{"formula": "bare TiN(100) vs. a-SiO2, σ(OH) = 4.1 nm⁻²", "case": "initial uptake of MoOCl4 after the inhibitor pyridine (100 Pa; a layer with a one-molecule gap in each cell wherever it stays), precursor pressure at the surface 10 Pa", "xc": "transition-state theory on optB88-vdW//r2SCAN+rVV10 (no better than guessing on published processes)", "remark": "r2SCAN+rVV10 missed its lab check on sticking probabilities; first steps on ideal surfaces, not a film's selectivity; one patch of a glass that a learned potential made; the slab has a lower form; this approach missed its lab check on selectivity; uptake on TiN(100) may be too high", "log10 of the uptake rate on TiN(100) over that on SiO2 at 250 °C": 1.1, "log10 of the uptake rate on TiN(100) over that on SiO2 at 400 °C": 1.9}